Computed values

We ran GGA-PBEsol on Co substituting for Cu ($\mathrm{Co_{Cu}}$) in copper gallium oxide (Cu$_{6}$GaO$_{8}$) (I4/mmm, No. 139) (substitution level 1/12) (remark: doubtful) and found that its DOS spin polarization near E$_{F}$ is -8.35 % and its total spin magnetic moment of the cell is 0.993 μB.
We ran rVV10 on Ta substituting for Nb (site 2 of 2) in Nb2MoSe4Te2 (P3m1) (25% Ta) and found that its DOS spin polarization near E$_{F}$ is -3.70 %.
When a thin film exposing the (001) face of magnesium ruthenium oxide (MgRuO$_{4}$) (~10 Å thick, indexed on the ordered crystal's axes, outermost O replaced by Se) is calculated with BLYP, the DOS spin polarization near E$_{F}$ is 1.16 % and the maximum local spin moment is 0.470 μB.
We ran GGA-PBEsol on calcium cobalt oxide (Ca$_{2}$CoO$_{3}$) (Immm, No. 71) (remark: doubtful) and found that its DOS spin polarization near E$_{F}$ is -68.30 %.
We ran GGA-PBEsol on Mn substituting for Hf ($\mathrm{Mn_{Hf}}$) in AlB2-type HfB$_{2}$ (substitution level 1/8) (remark: doubtful) and found that its DOS spin polarization near E$_{F}$ is 24.48 %.
When Hf substituting for Cr ($\mathrm{Hf_{Cr}}$) in tantalum chromium carbide (Ta$_{2}$CrC$_{3}$) (P$\bar{3}$m1, No. 164) (substitution level 1/8) is calculated with GGA-PBEsol, the DOS spin polarization near E$_{F}$ is 20.14 % and the maximum local spin moment is 1.648 μB.
When Co substituting for Pd ($\mathrm{Co_{Pd}}$) (next to 8 Pd and 4 Sc) in Sc-Hf-Pd compound ScHfPd$_{6}$ (P4/mmm, No. 123) (substitution level 1/24) is calculated with HSE, the DOS spin polarization near E$_{F}$ is -3.56 %, the total spin magnetic moment of the cell is 1.977 μB and the maximum local spin moment is 2.039 μB.
We ran GGA-PBEsol on Fe substituting for Ru ($\mathrm{Fe_{Ru}}$) in barium ruthenium oxide (BaRuO$_{3}$) (P6$_{3}$mc, No. 186) (25% Fe doping) and found that its DOS spin polarization near E$_{F}$ is -3.27 %, its total spin magnetic moment of the cell is 1.139 μB and its maximum local spin moment is 1.305 μB.
When Fe substituting for Cu ($\mathrm{Fe_{Cu}}$) in strontium copper germanide (SrCuGe) (P$\bar{6}$m2, No. 187) (substitution level 1/8) is calculated with r²SCAN, the DOS spin polarization near E$_{F}$ is 6.78 %, the total spin magnetic moment of the cell is 2.689 μB and the maximum local spin moment is 2.859 μB.
We ran HSE on a (010) slab of Mg-Mn-Zn compound MgMnZn$_{6}$ (Amm2, No. 38) (4.1-Å-thick slab) (remark: doubtful) and found that its DOS spin polarization near E$_{F}$ is 2.29 %.
We ran LDA+U on KNa2NiO2 (I4/mmm) and found that its DOS spin polarization near E$_{F}$ is -99.97 % and its maximum local spin moment is 0.782 μB.
We ran r²SCAN on Ni substituting for Co ($\mathrm{Ni_{Co}}$) in Fe-Co compound Fe$_{2}$Co (P$\bar{6}$m2, No. 187) (12.5% Ni doping) and found that its DOS spin polarization near E$_{F}$ is -71.56 % and its maximum local spin moment is 2.565 μB.
We ran r²SCAN on O substituting for N ($\mathrm{O_{N}}$) in CrWCN (P3m1, No. 156) (substitution level 1/9) (remark: doubtful) and found that its DOS spin polarization near E$_{F}$ is 4.26 % and its maximum local spin moment is 2.162 μB.
We ran r²SCAN on yttrium titanium niobium silicide (Y$_{2}$TiNbSi$_{2}$) (P$\bar{4}$m2, No. 115) (remark: doubtful) and found that its DOS spin polarization near E$_{F}$ is 19.21 %.
We ran r²SCAN on Pb substituting for Mo ($\mathrm{Pb_{Mo}}$) in Mo-Cr-Fe compound Mo$_{2}$Cr$_{3}$Fe (R$\bar{3}$m, No. 166) (substitution level 1/8) and found that its DOS spin polarization near E$_{F}$ is -9.53 %, its total spin magnetic moment of the cell is 10.74 μB and its maximum local spin moment is 2.468 μB.
When the Eu-Ga compound EuGa$_{4}$ (I4/mmm, No. 139) is calculated with HSE, the DOS spin polarization near E$_{F}$ is 8.93 % and the maximum local spin moment is 6.976 μB.